DFT results

initially bare Ge(100), with buckled dimers (p(2×2)), then modified (added HCl: 6.3 per nm²), recoil ejection of GeHCl2 from the surface, kick along the outward normal to the group GeHCl2 as a whole, which has 1 Ge-Ge bond to the surface and whose Ge lies 1.80 Å below the highest atom, 1.28 nm² cell at 0 K / r2SCAN meta-GGA (remark: Bader's method divides the host's own bonds unreliably) / q_Bader of the kicked Ge (before the kick): 1.20 e / avg. Bader charge (bonded Ge neighbors, pre-kick): 0.46 e